According to r²SCAN+rVV10, tricarbonyl(1,3-cyclohexadiene)ruthenium adsorbed on Ru(0001), with a quarter layer of O in hcp hollows (2×2) (coverage 0.99 per nm², intact) has a net Bader charge of the adsorbate of -1.22 e and a ΔΦ of -1.04 eV.
According to rev-vdW-DF2, oxygen adatom on CH$_2$CHCH$_2$-precovered molybdenum (110) (1.8 × 10¹⁴ CH$_2$CHCH$_2$ per cm²) (1.12 nm² surface supercell) has a net Bader charge of the adsorbate of -1.10 e, a Δφ on adsorption of 0.01 eV and a highest harmonic vibrational frequency of the adsorbate of 480 cm^-1.
At the r²SCAN+rVV10 level, NH$_2$/a-SiO$_2$ (4.1 F nm⁻²) (not dissociated, surface concentration 0.69E14 cm-2) (remark: one small patch, and a learned potential made the glass; the surface is metastable, as it has a lower form) shows a net Bader charge of the adsorbate of 0.00 e, an adsorbate-induced shift of the vacuum level of -0.72 eV and an absolute net spin population of the adsorbate from Hirshfeld analysis of 0.89 μ_B.
At the rev-vdW-DF2 level, Ir(MeCp)(chd) adsorbed on Ir(111) precovered with 5.6 CO per nm² (1.61 nm² cell, chd: 1,3-cyclohexadiene) (remark: includes a transfer of charge that depends on the cell, and is probably overstated) shows a net Bader charge of the adsorbate of 0.40 e, a Δφ on adsorption of -1.09 eV and a highest harmonic vibrational frequency of the adsorbate of 3158 cm^-1.